Calculated properties

vdW-DF2 predicts that Sr2AsCl (R-3m) has a hole mass (harmonic mean over directions) of 0.563 m_e, a shear modulus (Hill average) of 17.29 GPa, a Young's modulus (Hill average) of 43.20 GPa, an elastic constant C11 of 59.71 GPa and an elastic constant C12 of 18.44 GPa. DFT (LDA) predicts that cubic Cs2SiH6 (Fm-3m) has a hole mass (harmonic mean over directions) of 1.509 m_e, a shear modulus (Hill average) of 10.32 GPa, a Young's modulus (Hill average) of 27.00 GPa, an elastic constant C11 of 35.71 GPa and an elastic constant C12 of 17.36 GPa. WC predicts that rhombohedral Al5As2Sb3 (R3m) has a hole mass (harmonic mean over directions) of 0.200 m_e. DFT-PBEsol gives rhombohedral RbIBr2 (R-3m) a hole mass (harmonic mean over directions) of 1.220 m_e, a shear modulus (Hill average) of 4.23 GPa, a Young's modulus (Hill average) of 11.18 GPa, an elastic constant C11 of 17.78 GPa and an elastic constant C12 of 9.95 GPa. optB86b-vdW gives monoclinic Ag4Au4SeS3 (Cm) (remark: doubtful) a hole mass (harmonic mean over directions) of 0.280 m_e. DFT-r2SCAN gives Rb2Mg2AsBi (P4mm) a hole mass (harmonic mean over directions) of 0.502 m_e. DFT-PBEsol gives monoclinic Cs2SrPb2Se2S2 (C2/m) a hole mass (harmonic mean over directions) of 1.138 m_e, a shear modulus (Hill average) of 9.76 GPa, a Young's modulus (Hill average) of 25.04 GPa, a Poisson's ratio (Hill average) of 0.283 and a longitudinal speed of sound in a polycrystal of 2.434 km/s. DFT-r2SCAN gives tetragonal NaLaSnO4 (P4/nmm) a hole mass (harmonic mean over directions) of 4.213 m_e.